Calculations on LaScO3 (P3m1) with LDA yield a formation energy from the elements of -3.63 eV atom⁻¹. Calculations on hexagonal S2 Se2 V1 W1 (P-6m2) (uniaxial [1-100] strain of -1%) with LDA yield a D(E) averaged from about 0.2 eV below to about 0.2 eV above EF of 0.561 states/eV per atom and a largest on-site spin moment of 0.000 μ_B.